Simulation summary

| Crystal | Symmetry | Case | Theory | Result |
|---|---|---|---|---|
| 3R-Lu<sub>2</sub>CCl<sub>2</sub> | - | +2% axial strain in the [1-100] direction | r²SCAN+D3(BJ) | volume 20.3 Å³/atom |
| Ba2 Bi1 La1 O6 | C2/m | - | DFT (PBEsol) | shear modulus (Hill average) 43.48 GPa; Young's modulus (Hill average) 115.8 GPa; Poisson's ratio (Hill average) 0.331; longitudinal speed of sound in a polycrystal 4.916 km/s; transverse speed of sound in a polycrystal 2.471 km/s |
| Al2TeSe | - | sheet | hybrid DFT (HSE06) | calculated smallest direct gap 2.778 eV; mean in-plane Young's modulus of the sheet 67.03 N/m |
| Au1 Cu1 In2 O2 Se2 | P-4m2 | in the unit cell of AuCuBi<sub>2</sub>O<sub>2</sub>Se<sub>2</sub> | TM | calculated band gap 0.00 eV |
| Ge2 Ni1 | I4/mmm | - | SevenNet-0 (machine-learned potential) | energy relative to the C2/m structure 252.5 meV/atom |
| Cu1 Zr1 | Cm | -4.5% axial strain in the [001] direction | DFT (r2SCAN) | volume 17.2 Å³/atom |
| As1 Ga3 In3 Sb5 | Pmm2 | - | TPSS | calculated band gap 0.00 eV |
| Au2Ag2In | C2/c | - | PET-OMat-S (machine-learned potential) | volume 18.7 Å³/atom |